Computed values

r2SCAN run on AgGa2Al5 in I4/mmm finished: mean atoms-in-molecules (AIM) charge on Ag = -0.81 e, mean atoms-in-molecules (AIM) charge on Ga = -0.68 e, mean atoms-in-molecules (AIM) charge on Al = 0.43 e
r2SCAN run on PdCuZn2 in Fm-3m finished: mean atoms-in-molecules (AIM) charge on Pd = -0.65 e, mean atoms-in-molecules (AIM) charge on Cu = -0.04 e, mean atoms-in-molecules (AIM) charge on Zn = 0.34 e
r2SCAN+rVV10 run on ordered Rb1.5K0.5Po in P-4m2 finished: mean atoms-in-molecules (AIM) charge on Rb = 0.74 e, mean atoms-in-molecules (AIM) charge on K = 0.78 e, mean atoms-in-molecules (AIM) charge on Po = -1.50 e
r2SCAN run on NaSr2IO6 in P2_1/c finished: mean atoms-in-molecules (AIM) charge on Na = 0.88 e, mean atoms-in-molecules (AIM) charge on Sr = 1.65 e, mean atoms-in-molecules (AIM) charge on I = 3.64 e, mean atoms-in-molecules (AIM) charge on O = -1.30 e
r2SCAN+U run on Li2Fe2TiO5 in P1 finished: mean atoms-in-molecules (AIM) charge on Li = 0.90 e, mean atoms-in-molecules (AIM) charge on Fe = 1.44 e, mean atoms-in-molecules (AIM) charge on Ti = 2.34 e, mean atoms-in-molecules (AIM) charge on O = -1.40 e
r2SCAN+rVV10 run on C30H28S2 in P-1 finished: mean atoms-in-molecules (AIM) charge on C = -0.04 e, mean atoms-in-molecules (AIM) charge on H = 0.03 e, mean atoms-in-molecules (AIM) charge on S = 0.28 e
r2SCAN run on Ba2Co12Si7 in P-6 finished: mean atoms-in-molecules (AIM) charge on Ba = 1.09 e, mean atoms-in-molecules (AIM) charge on Co = -0.29 e, mean atoms-in-molecules (AIM) charge on Si = 0.18 e
r2SCAN run on La2RuGa6 in Fm-3m finished: mean atoms-in-molecules (AIM) charge on La = 1.39 e, mean atoms-in-molecules (AIM) charge on Ru = -0.69 e, mean atoms-in-molecules (AIM) charge on Ga = -0.35 e
r2SCAN run on Co5Ga2As in Pbam finished: mean atoms-in-molecules (AIM) charge on Co = -0.07 e, mean atoms-in-molecules (AIM) charge on Ga = 0.33 e, mean atoms-in-molecules (AIM) charge on As = -0.31 e
r2SCAN run on Ba2AlGe2 in Ibam finished: mean atoms-in-molecules (AIM) charge on Ba = 1.22 e, mean atoms-in-molecules (AIM) charge on Al = 1.40 e, mean atoms-in-molecules (AIM) charge on Ge = -1.92 e
r2SCAN run on CaPdAs in P6_3/mmc finished: mean atoms-in-molecules (AIM) charge on Ca = 1.46 e, mean atoms-in-molecules (AIM) charge on Pd = -0.65 e, mean atoms-in-molecules (AIM) charge on As = -0.82 e
r2SCAN run on K3BiO4 in P-1 finished: mean atoms-in-molecules (AIM) charge on K = 0.84 e, mean atoms-in-molecules (AIM) charge on Bi = 2.36 e, mean atoms-in-molecules (AIM) charge on O = -1.22 e
r2SCAN run on SnSbO2Br in Cmcm finished: mean atoms-in-molecules (AIM) charge on Sn = 1.41 e, mean atoms-in-molecules (AIM) charge on Sb = 1.91 e, mean atoms-in-molecules (AIM) charge on O = -1.31 e, mean atoms-in-molecules (AIM) charge on Br = -0.70 e
r2SCAN run on TiFePt6 in P4/mmm finished: mean atoms-in-molecules (AIM) charge on Ti = 1.70 e, mean atoms-in-molecules (AIM) charge on Fe = 1.04 e, mean atoms-in-molecules (AIM) charge on Pt = -0.46 e
r2SCAN run on HfZr2Bi in I-4 finished: mean atoms-in-molecules (AIM) charge on Hf = 0.33 e, mean atoms-in-molecules (AIM) charge on Zr = 0.70 e, mean atoms-in-molecules (AIM) charge on Bi = -1.74 e
r2SCAN run on ZrNb2Co in P2_1/m finished: mean atoms-in-molecules (AIM) charge on Zr = 1.15 e, mean atoms-in-molecules (AIM) charge on Nb = 0.18 e, mean atoms-in-molecules (AIM) charge on Co = -1.50 e
r2SCAN run on Mo2IrB2 in P4/mbm finished: mean atoms-in-molecules (AIM) charge on Mo = 0.95 e, mean atoms-in-molecules (AIM) charge on Ir = -0.94 e, mean atoms-in-molecules (AIM) charge on B = -0.48 e
r2SCAN run on NiPt6Au in P4/mmm finished: mean atoms-in-molecules (AIM) charge on Ni = 0.59 e, mean atoms-in-molecules (AIM) charge on Pt = -0.11 e, mean atoms-in-molecules (AIM) charge on Au = 0.04 e
r2SCAN+rVV10 run on SrSe2 in I4/mcm finished: mean atoms-in-molecules (AIM) charge on Sr = 1.50 e, mean atoms-in-molecules (AIM) charge on Se = -0.75 e
r2SCAN run on HfZrPd4In2 in P-6m2 finished: mean atoms-in-molecules (AIM) charge on Hf = 1.78 e, mean atoms-in-molecules (AIM) charge on Zr = 1.73 e, mean atoms-in-molecules (AIM) charge on Pd = -1.07 e, mean atoms-in-molecules (AIM) charge on In = 0.38 e
r2SCAN run on SrScMg2 in P4/mmm finished: mean atoms-in-molecules (AIM) charge on Sr = 1.11 e, mean atoms-in-molecules (AIM) charge on Sc = 0.74 e, mean atoms-in-molecules (AIM) charge on Mg = -0.93 e
r2SCAN+rVV10 run on Rb2AgPS4 in P-1 finished: mean atoms-in-molecules (AIM) charge on Rb = 0.83 e, mean atoms-in-molecules (AIM) charge on Ag = 0.39 e, mean atoms-in-molecules (AIM) charge on P = 1.53 e, mean atoms-in-molecules (AIM) charge on S = -0.90 e
r2SCAN run on HfZr2Ni3PdAs4 in Pm finished: mean atoms-in-molecules (AIM) charge on Hf = 1.74 e, mean atoms-in-molecules (AIM) charge on Zr = 1.60 e, mean atoms-in-molecules (AIM) charge on Ni = -0.22 e, mean atoms-in-molecules (AIM) charge on Pd = -0.44 e, mean atoms-in-molecules (AIM) charge on As = -0.96 e
r2SCAN run on CrCo2Rh in I-4m2 finished: mean atoms-in-molecules (AIM) charge on Cr = 0.83 e, mean atoms-in-molecules (AIM) charge on Co = -0.02 e, mean atoms-in-molecules (AIM) charge on Rh = -0.80 e
r2SCAN+rVV10 run on C13H8ClNO4 in Cc finished: mean atoms-in-molecules (AIM) charge on C = 0.19 e, mean atoms-in-molecules (AIM) charge on H = 0.09 e, mean atoms-in-molecules (AIM) charge on O = -0.84 e, mean atoms-in-molecules (AIM) charge on N = 0.38 e, mean atoms-in-molecules (AIM) charge on Cl = -0.22 e
r2SCAN run on ZrIr2Zn in P4/mmm finished: mean atoms-in-molecules (AIM) charge on Zr = 1.81 e, mean atoms-in-molecules (AIM) charge on Ir = -1.15 e, mean atoms-in-molecules (AIM) charge on Zn = 0.50 e
r2SCAN run on ordered ZnTe0.5S0.5 in Cm finished: mean atoms-in-molecules (AIM) charge on Zn = 0.79 e, mean atoms-in-molecules (AIM) charge on Te = -0.61 e, mean atoms-in-molecules (AIM) charge on S = -0.96 e
r2SCAN run on Au2GaSn in Pmmn finished: mean atoms-in-molecules (AIM) charge on Au = -0.68 e, mean atoms-in-molecules (AIM) charge on Ga = 0.67 e, mean atoms-in-molecules (AIM) charge on Sn = 0.69 e
r2SCAN+rVV10 run on Fr2NaGaCl6 in Fm-3m finished: mean atoms-in-molecules (AIM) charge on Fr = 0.88 e, mean atoms-in-molecules (AIM) charge on Na = 0.89 e, mean atoms-in-molecules (AIM) charge on Ga = 1.71 e, mean atoms-in-molecules (AIM) charge on Cl = -0.73 e
r2SCAN run on Ni6SbTe2 in I4mm finished: mean atoms-in-molecules (AIM) charge on Ni = -0.02 e, mean atoms-in-molecules (AIM) charge on Sb = 0.28 e, mean atoms-in-molecules (AIM) charge on Te = -0.07 e
r2SCAN+rVV10 run on C22H22I8N4S4 in P-1 finished: mean atoms-in-molecules (AIM) charge on C = 0.14 e, mean atoms-in-molecules (AIM) charge on H = 0.14 e, mean atoms-in-molecules (AIM) charge on N = -1.36 e, mean atoms-in-molecules (AIM) charge on S = 0.17 e, mean atoms-in-molecules (AIM) charge on I = -0.19 e
r2SCAN+rVV10 run on GeAs2Se4 in R-3m finished: mean atoms-in-molecules (AIM) charge on Ge = 0.73 e, mean atoms-in-molecules (AIM) charge on As = 0.60 e, mean atoms-in-molecules (AIM) charge on Se = -0.48 e